| Compound | Space group | System | Method | Result |
|---|---|---|---|---|
| ordered Ge0.25Sn0.75S1.25Se0.75 | Pm, #6 | under biaxial strain of +1.6% in the (001) plane, other dimensions fixed | PBE0@PBE | computed VBM–CBM gap 1.8 eV |
| Zn2SSe | P3m1 | - | PBE+D3 | atomic volume 21 A^3/atom |
| Y3Sc2InAs6 | P3m1, #156 | - | DFT (PBEsol) | atomic volume 22 A^3/atom |
| HfSiC2 | P3m1, #156 | - | DFT (PBEsol) | heat of formation 0.3 eV per atom |